formula & symmetry & system & theory & remark & result \\
\hline
(010) strontium tellurate surface & P2/c & 18.1 Å thick film & HISS & - & E$_{vac}$ − E$_{CBM}$ 2.52 eV \\
HfZrTaNbSn2 & C2 & - & r²SCAN+D3(BJ)-ATM & - & mean atomic volume 20.8 Å^3/atom \\
Mg2Cr2Fe4B7C & Fmm2 & middle pair & GGA-PBEsol & - & a-axis lattice constant 5.782 Å; cell parameter along the b axis 11.51 Å; c 16.99 Å; minimum distance between the two carbon atoms 2.894 Å \\
Mo$_{3}$Co$_{3}$Al$_{2}$ & R32 & tin replacing aluminum (Sn$_\text{Al}$), 1/8 substitution & HSE & - & density of states within about 0.4 eV of the Fermi energy 0.609 states/eV per atom \\
(11$\bar{2}$0) La$_{2}$PTe surface & R3m & 17.0 Å thick film & PET-OMat-S (machine-learned potential) & - & surface energy per unit area 0.84 J/m2 \\
Co2Pt & C2/m & (100) surface, 11.6 Å film & HSEsol & - & calculated bandgap 0.00 eV \\
(11$\bar{2}$0) La$_{2}$Au$_{6}$Al surface & P$\bar{3}$m1 & 9.4 Å thick film & HSE12 & doubtful: it includes the strain energy of another functional's geometry & surface energy per unit area 0.87 J/m2 \\
Ca$_{3}$Ag$_{7}$Zn$_{2}$ & C2/m & - & HSE & - & density of states within about 0.4 eV of the Fermi energy 0.409 states/eV per atom \\
(100) ordered Zr$_{0.75}$Ti$_{0.25}$N surface & I4/mmm & 11.2 Å thick film & HSE & - & calculated bandgap 0.00 eV \\
KMgSbCl$_{6}$ & P312 & - & r²SCAN+D3(BJ) & - & E$_{f}$ -1.72 eV/atom \\
NaSr$_{3}$Sb$_{2}$H & Immm & - & BEEF-vdW & doubtful: it includes the strain energy of another functional's geometry & E$_{f}$ -0.87 eV/atom \\
(100) LaSc$_{2}$Al$_{2}$ surface & P4/mbm & 17.0 Å thick film & HSE & - & E$_{vac}$ − E$_{F}$ 3.99 eV \\
PdPtSi$_{2}$ & Pmn2$_{1}$ & - & rMS-RPBEl & - & E$_{f}$ -0.64 eV/atom \\
PdCu2 & I4/mmm & (001) surface, 4.5 Å film & TM & - & density of states within about 0.2 eV of the Fermi energy 0.442 states/eV per atom \\
W$_{2}$Al$_{3}$Ge & Amm2 & - & GGA-PBEsol & doubtful: the cell and its end members may not have kept one structure & mixing energy relative to WGe$_{2}$ and WAl$_{2}$ in the I4/mmm structure -30.20 meV/atom \\
ZrSnPtSe$_{3}$Te$_{3}$ & Cm & - & GAM & doubtful: it includes the strain energy of another functional's geometry & E$_{f}$ -0.22 eV/atom \\
Ge$_{9}$C & Imm2 & - & GGA-PBEsol & - & mean atomic volume 20.3 Å^3/atom \\
(110) Fe$_{5}$Pt$_{4}$Pd surface & P4/mmm & 5.7 Å thick film & r²SCAN & - & E$_{vac}$ − E$_{F}$ 4.81 eV \\
Y3InO & P63/mmc & neutral In vacancy, 30-atom cell, from the pure elements & HSE & doubtful: it includes the strain energy of another functional's geometry & ΔE$_{f}$ 4.39 eV \\
V$_{9}$Ir & C2/m & - & r²SCAN+SOC & - & density of states within about 0.2 eV of the Fermi energy 1.141 states/eV per atom \\
SrPdIn4 & P21/m & La substituting for Sr, 1 in 4 & SG4 & doubtful: it includes the strain energy of another functional's geometry & substitutional energy -0.62 eV \\
(001) dirubidium chromium tetrachloride surface & I4/mmm & 7.9 Å thick film & PBEsol+U & - & E$_{vac}$ − E$_{F}$ 2.83 eV \\
Pd$_{4}$NiAl$_{5}$ & P4/mmm & - & r²SCAN & - & density of states within about 0.4 eV of the Fermi energy 0.328 states/eV per atom \\
Ca$_{4}$MgGa$_{3}$ & P4/mmm & neutral gallium vacancy (V$_\text{Ga}$) (site 2 of 3), 32-atom supercell, referenced to the pure elements & GGA-PBEsol & - & ΔE$_{f}$ 1.56 eV \\
Y$_{7}$Pd$_{2}$Se$_{2}$ & Imm2 & - & HSE & - & density of states within about 0.4 eV of the Fermi energy 0.652 states/eV per atom \\
Mg$_{2}$Zn$_{3}$Se$_{4}$Te & R3m & neutral tellurium on the selenium site (Te$_\text{Se}$) (site 4 of 4), 40-atom supercell, referenced to the pure elements & BEEF-vdW & - & ΔE$_{f}$ 0.96 eV \\
(001) CuPtSb surface & Cmce & 9.7 Å thick film & r²SCAN & - & E$_{vac}$ − E$_{F}$ 4.74 eV \\
TaIr$_{4}$Al$_{5}$ & P4/mmm & indium replacing aluminum (In$_\text{Al}$) (site 2 of 3), 1/20 substitution & MS-B86bl & doubtful: it includes the strain energy of another functional's geometry & substitutional energy 1.68 eV \\
LiCa$_{2}$TcH$_{6}$ & Fm$\bar{3}$m & neutral technetium on the lithium site (Tc$_\text{Li}$), 40-atom supercell, referenced to the pure elements & r²SCAN & - & ΔE$_{f}$ 2.20 eV \\
VCo$_{2}$Ga$_{3}$ & P4/mmm & silicon replacing gallium (Si$_\text{Ga}$) (13-fold site), 1/12 substitution & r²SCAN & - & substitutional energy -0.58 eV \\
(11$\bar{2}$0) ordered In$_{0.5}$Al$_{0.5}$Se surface & R3m & 3.7 Å thick film & HISS & - & calculated direct gap E$_{g}$,dir 1.551 eV \\
Ni$_{5}$GaAs & P4/mmm & silicon replacing arsenic (Si$_\text{As}$), 1/4 substitution & r²SCAN & - & substitutional energy -0.29 eV \\